Compound  Case  Method  Remark  Result
Cr–Xe pair (neutral atoms, isolated)  lowest electronic state found, relative to the separated-atom limit  scalar-relativistic MP2  not checked against measurements  interaction energy (1 Å apart) 177.9 eV; interaction energy (1.1 Å apart) 116.5 eV; interaction energy (1.2 Å apart) 79.18 eV; interaction energy (1.3 Å apart) 54.04 eV; interaction energy (1.4 Å apart) 36.55 eV; interaction energy (1.5 Å apart) 24.86 eV
an isolated pair of neutral Ti and Sr atoms  lowest electronic state found, relative to the separate atoms  scalar-relativistic CCSD(T)  not checked against measurements  interaction energy (0.9 Å apart) 202.3 eV; interaction energy (1 Å apart) 131.5 eV; interaction energy (1.1 Å apart) 86.77 eV; interaction energy (1.2 Å apart) 57.80 eV; interaction energy (1.3 Å apart) 39.05 eV; interaction energy (1.4 Å apart) 26.53 eV
Ti–As pair (neutral atoms, isolated)  lowest electronic state found, relative to the separated-atom limit  scalar-relativistic CCSD(T)  not checked against measurements  interaction energy (1.3 Å apart) 28.88 eV; interaction energy (1.4 Å apart) 18.26 eV; interaction energy (1.5 Å apart) 11.31 eV; interaction energy (1.8 Å apart) 0.747 eV
B–Na pair (neutral atoms, isolated)  lowest electronic state found, relative to the separated-atom limit  scalar-relativistic MP2  not checked against measurements  interaction energy (0.05 Å apart) 11364.7 eV; interaction energy (0.07 Å apart) 7280.3 eV; interaction energy (0.1 Å apart) 4361.1 eV; interaction energy (0.125 Å apart) 3069.7 eV; interaction energy (0.15 Å apart) 2257.1 eV; interaction energy (0.2 Å apart) 1343.3 eV